First-principles data

| Crystal | Symmetry | System | Functional | Remark | Equilibrium activation energy Q for diffusion via Hf vacancies in the Hf-rich limit, measured from its lowest-energy site [eV] | Hf-rich equilibrium activation enthalpy of diffusion via V_N, with its most stable site as the zero of energy [eV] | N-rich equilibrium activation enthalpy of diffusion via V_Hf, with its most stable site as the zero of energy [eV] | Equilibrium activation energy Q for diffusion via N vacancies in the N-rich limit, measured from its lowest-energy site [eV] |
|---|---|---|---|---|---|---|---|---|
| HfN | Fm-3m | dissolved Pt, Δμi ≤ 0 and vacancy E_f ≥ 0 as the only bounds on the rich limits, no limits from other compounds | optB86b-vdW on r2SCAN geometries | the same calculation in r2SCAN missed its lab check | 6.45 | 3.32 | 2.90 | 6.40 |